Within r2SCAN-D4//ωB97X-D3(BJ), the silylation channel of the gas-phase CoCl2 + SiHCl3 reaction leading to Co(SiCl3)Cl + HCl (remark: not checked against measurements; a ground state's spin is unsure) is found to have an enthalpy change of the reaction at 298 K of 139.5 kJ mol⁻¹.